First-principles data

AsN (P6_3mc, hexagonal) by hybrid DFT (HSE06) => computed energy band gap 2.22 eV
Fe5SiB2 (I4/mcm, tetragonal) by DFT (r2SCAN) => shear modulus G 127 GPa, Young's modulus E 316 GPa
Ta4S9 (R3m) by r2SCAN+rVV10 => atomic volume 22.6 A^3/atom
Bi12AlO20 (I23) by r2SCAN+rVV10 => heat of formation -1.46 eV per atom
CuGa3O5 (P-6m2), (10-10) surface by r2SCAN+U+rVV10 (remark: may be polar) => γ_surf 1.46 J/m²
Bi2TeS2 (R3m, rhombohedral) by rev-vdW-DF2 => heat of formation -0.35 eV per atom
ScGaO3 (C2/m, monoclinic) by DD-RSH-CAM with spin-orbit coupling => computed energy band gap 6.79 eV
Mn15ReN16 (Im-3m, cubic) by DFT (r2SCAN) => largest site-resolved magnetic moment 3.39 Bohr magnetons, net magnetization 0.08 T, magnitude of the spin polarization at the Fermi level 13 %, energetic preference for ferromagnetism over the lowest-lying alternative ordering -91 meV per magnetic atom
Mg4As2Se (Fd-3m, cubic), elements: metals by DFT (r2SCAN) => minimum swap energy ΔE_swap over pairs of unlike atoms 5.28 eV
Cd14AuScZr2Ti14O48 (R3, rhombohedral) by hybrid DFT (HSE06) => computed energy band gap 3.51 eV
pyrochlore Lu2Ge2O7 (2 1 1) (Fd-3m, cubic) by DFT (r2SCAN) => ionisation energy 6.22 eV
Ti7V2Sn2C8 (P-3m1) by DFT (r2SCAN) => bulk elastic modulus 194 GPa
K8Gd8O13N3H3 (R-3m, rhombohedral) by r2SCAN+U ΔSCF, scaled to measurement => est. first 4f-to-5d transition energy of Ce(III) in absorption 1.62 eV
Pt3PbSn5 (C2/c) by DFT (r2SCAN) => heat of formation -0.39 eV per atom
Cs2AuH2 (I4/mmm, tetragonal) by r2SCAN+rVV10 => bulk elastic modulus 9 GPa
Ca4Nb2O9 (P-3c1, trigonal) by r2SCAN+U, scaled to measurement => photoluminescence (PL) emission energy of divalent manganese from r2SCAN with a Hubbard U correction 1.91 eV
Ba3SnSe3S (R3m, rhombohedral) by r2SCAN+rVV10 => density 4.89 g cm⁻³, ΔE vs. competing phases 18 meV per atom, cohesive energy per atom 4.59 eV per atom
LiScPt2 (Fm-3m, cubic) by DFT (r2SCAN) => atomic volume 15.5 A^3/atom
Nb4W9Se26 (P-62c, hexagonal) by r2SCAN+rVV10 => shear modulus G 20 GPa, Young's modulus E 52 GPa
ZnMnO2 (Pna2_1, orthorhombic) by DFT (r2SCAN) => magnetic moment 0.00 μB/atom
Ti2CuGa5 (P4/mmm, tetragonal) by DFT (r2SCAN) => shear modulus G 73 GPa, Young's modulus E 182 GPa
Lu2NiSb2 (P-4m2, tetragonal) by DFT (r2SCAN) => atomic volume 23.4 A^3/atom
matlockite (PbClF) (P4/nmm) by r2SCAN+rVV10 => bulk elastic modulus 60 GPa
HfTa2VPbB4 (Immm, orthorhombic) by DFT (r2SCAN) => heat of formation -0.72 eV per atom